Calculated properties

PBEsol predicts that TiCoGa5 [P4/mmm] (+2% uniaxial strain along [001], other dimensions held) has a near-Fermi-level density of states (DOS, window half-width ≈ 0.2 eV) of 0.421 states/eV per atom.

LDA gives tetragonal ZrNbN2 [P4/mmm] a near-Fermi-level density of states (DOS, window half-width ≈ 0.2 eV) of 0.442 states/eV per atom.